First-principles data

ilmenite FeTiO3
functional: r2SCAN+U
formation energy: -2.6 eV/atom
experiment: formation enthalpy = -1231.9 kJ/mol, or -2.5537 eV/atom (ilmenite, 298 K, internally consistent dataset, optimised value)

SrFe2As2 [I4/mmm]
functional: HSEsol
formation energy: -0.7 eV/atom